Compound & Symmetry & Method & Result \\
\hline
C13H9BrN2O2 & P21 & r²SCAN+rVV10 & number of 2p electrons per carbon atom in filled states 2.7; occupied C 2p band centre relative to the VBM -5.16 eV; number of 1s electrons per hydrogen atom in filled states 0.7; occupied H 1s band centre relative to the VBM -6.24 eV; number of 2p electrons per oxygen atom in filled states 4.6; occupied O 2p band centre relative to the VBM -4.62 eV \\
Cl8CsFe2Rb & C2/m & r²SCAN+U+rVV10 & number of 3p electrons per chlorine atom in filled states 5.6; occupied Cl 3p band centre relative to the VBM -1.31 eV \\
Ag2CuRbTe2 & C2/m & r²SCAN+rVV10 & number of 4p electrons per rubidium atom in filled states 6.0; occupied Rb 4p band centre relative to the VBM -12.05 eV; number of 4d electrons per silver atom in filled states 9.9; occupied Ag 4d band centre relative to the VBM -4.68 eV; number of 3d electrons per copper atom in filled states 9.8; occupied Cu 3d band centre relative to the VBM -2.47 eV \\
GdRbSeTe & R3m & r²SCAN+rVV10 & number of 4p electrons per rubidium atom in filled states 6.0; occupied Rb 4p band centre relative to the VBM -11.01 eV; number of 5d electrons per gadolinium atom in filled states 1.8; number of 4f electrons per gadolinium atom in filled states 7.1; occupied Gd 4f band centre relative to the VBM -4.93 eV; number of 5s electrons per tellurium atom in filled states 1.7 \\
Ag4Sc3Zn4 & Immm & r2SCAN meta-GGA & number of 3d electrons per scandium atom in filled states 2.0; occupied Sc 3d band center relative to the Fermi level -1.64 eV; number of 4d electrons per silver atom in filled states 9.8; occupied Ag 4d band center relative to the Fermi level -5.15 eV; number of 3d electrons per zinc atom in filled states 10; occupied Zn 3d band center relative to the Fermi level -7.34 eV \\
NiPd4Rh & C2/m & r2SCAN meta-GGA & number of 3d electrons per nickel atom in filled states 8.6; occupied Ni 3d band center relative to the Fermi level -2.37 eV; number of 4d electrons per rhodium atom in filled states 8.2; occupied Rh 4d band center relative to the Fermi level -2.58 eV; number of 4d electrons per palladium atom in filled states 9.3; occupied Pd 4d band center relative to the Fermi level -2.87 eV \\
MgNi6Y12 & Im-3 & r2SCAN meta-GGA & number of 4d electrons per yttrium atom in filled states 2.1; occupied Y 4d band center relative to the Fermi level -1.44 eV; number of 3d electrons per nickel atom in filled states 8.9; occupied Ni 3d band center relative to the Fermi level -2.03 eV \\
LiDyW2O8 (lithium dysprosium double tungstate) & P2/c & r2SCAN meta-GGA & number of 5d electrons per dysprosium atom in filled states 1.1; occupied Dy 5d band centre relative to the VBM -2.93 eV; number of 5d electrons per tungsten atom in filled states 3.0; occupied W 5d band centre relative to the VBM -3.87 eV; number of 2p electrons per oxygen atom in filled states 4.8; occupied O 2p band centre relative to the VBM -2.13 eV \\